Calculated properties

RbK₂Mn₂F₇ [I4/mmm, no. 139] | PBE+U | largest single-site spin moment (m_max): 4.660 μ_B
Mg₂ZnO₃ [I4/mmm, no. 139] | LDA | average volume per atom: 9.3 Å3/atom
HgBa2CuO4 [P4/mmm], +1% uniaxial strain along [100] | MACE-MPA-0 (machine-learned potential) | E_strain: 0.604 meV atom⁻¹ | uniaxial stress (+ tensile, − compressive): 1.016 GPa
TiS2 [P-3m1], +3% biaxial strain in the (0001) plane, other dimensions held | LDA (remark: without LO-TO splitting) | highest Γ-point phonon frequency: 355 cm-1
ZrSi₃O₈ [Cm, no. 8] | PBE | average volume per atom: 10.7 Å3/atom
SnPbGe₂ [R3m, no. 160] | PET-OMAD-S (machine-learned potential) | elastic constant C44: 15.45 GPa
Nb₂CoCu [P4/mmm, no. 123] | PBEsol | average volume per atom: 14.4 Å3/atom
cubic cesium hexabromostannate | PBEsol (remark: doubtful) | reciprocal of the direction-averaged inverse hole effective mass: 1.119 m0
Hf2ZrTi3N6 [Cm], -1% biaxial strain in the (001) plane | PBEsol | average volume per atom: 10.4 Å3/atom
Cd₂WGeO₆ [R3, no. 146] | LDA | E_f: -1.93 eV/atom
W3Mo5 [Cmm2], +1.2% uniaxial strain along [100] | WC | electronic density of states near the Fermi level (within about 0.2 eV): 0.606 states/eV per atom
Be₂ZnF₆ [C222, no. 21] | PBEsol | conduction-band effective mass: 0.79 m0
InAlO₃ [Pm3̄m, no. 221] | PBEsol | E_f: -1.92 eV/atom
Ge2HfTiO6 [P4/mmm] | PBE | average volume per atom: 12.8 Å3/atom
rock-salt hafnium carbide [Fm3̄m, no. 225] | LDA | E_f: -1.02 eV/atom; vs measured: formation enthalpy -230.1 kJ/mol, or -1.192 eV/atom (298 K)
MoAsBr [R3m, no. 160], P = 0.5 GPa | r2SCAN+rVV10 | average volume per atom: 20.5 Å3/atom